Simulation summary

HSE gives an O vacancy in a stack of monoclinic ZrO2(010) sandwiched between TiN(001) electrodes (4.3 Å from the electrode's outer plane at interface 2, in the monoclinic ZrO2, at a site bonded to 3 Zr, 9.2×10¹³ per cm²) (remark: one site in one model) a number of electrons transferred from the defect to the electrode (Bader) of 0.05 and a nearest Zr-Zr distance spanning the vacancy of 3.23 Å.